First-principles data

According to r²SCAN+rVV10, Ti-doped polar orthorhombic HfO₂ (Pca2₁) with Ti on 12.5% of cation sites ((001) film at 0% biaxial strain, one quasi-random Hf28Ti4O64 cell, uniform polarization reversal with oxygen crossing the cation planes, through Pbcm) has an average volume per cation in the transition-state structure of 31.90 Å^3 and a calculated band-gap energy (at the transition state) of 3.43 eV.
At the r²SCAN+rVV10 level, Hf₀.₅Zr₀.₅O₂ in the orthorhombic Pbcn structure with 6.25% Ba and 12.5% Nb substitution on the cation sublattice (stress-free, one quasi-random Hf13Zr13Nb4Ba2O64 cell) shows a V/N_cation of 36.76 Å^3.
According to r²SCAN+rVV10, oxygen-doped wurtzite Al₀.₇₅Sc₀.₂₅N (6.25% of the anion sites) with 2.08% compensating cation vacancies ((0001) film at +3% biaxial strain, one quasi-random Al35Sc12N45O3 cell, uniform polarization reversal through the layered hexagonal structure) has an average volume per cation in the transition-state structure of 20.63 Å^3, a saddle-point c/a ratio of 1.304 and a calculated band-gap energy (at the transition state) of 2.34 eV.
According to r²SCAN+rVV10, the polar Pca2₁ phase of Hf₀.₅Zr₀.₅O₂ with 3.12 cat.% Zn and 3.12 cat.% W (stress-free, one quasi-random Hf15Zr15ZnWO64 cell, uniform polarization reversal through the tetragonal structure) (remark: the tetragonal structure is no minimum here, so the path may pass by others) has an average volume per cation in the transition-state structure of 33.52 Å^3 and a calculated band-gap energy (at the transition state) of 3.10 eV.
At the r²SCAN+rVV10 level, layered hexagonal (held flat) GaN with In on 16.7% of the cation sites (clamped to the wurtzite phase's (0001) plane at -3% biaxial strain, one quasi-random Ga40In8N48 cell) shows a V/N_cation of 25.51 Å^3, an axial ratio of 1.904 and a mean biaxial stress (tension positive) of -13.6 GPa.
According to r²SCAN+rVV10, the polar Pca2₁ phase of Hf₀.₅Zr₀.₅O₂ with 6.25 cat.% Ba and 12.5 cat.% Ta (stress-free, one quasi-random Hf13Zr13Ta4Ba2O64 cell, uniform polarization reversal with oxygen crossing the cation planes, through Pbcm) has an average volume per cation in the transition-state structure of 33.79 Å^3 and a calculated band-gap energy (at the transition state) of 3.75 eV.
According to r²SCAN+rVV10, Ti/C co-substituted wurtzite AlN (2.08% of cation sites Ti, 2.08% of anion sites C) (stress-free, one quasi-random Al47TiCN47 cell, lowest unconstrained path found for polarization reversal in 48 formula units) has an average volume per cation in the transition-state structure of 21.26 Å^3, a saddle-point c/a ratio of 1.609 and a calculated band-gap energy (at the transition state) of 3.83 eV.
According to r²SCAN+rVV10, the layered hexagonal polymorph of AlN (kept unbuckled) with calcium on 6.25% of the metal sites and 2.08% of the nitrogen sites vacant for charge balance (stress-free, one quasi-random Al45Ca3N47 cell) has a V/N_cation of 20.15 Å^3 and an axial ratio of 1.256.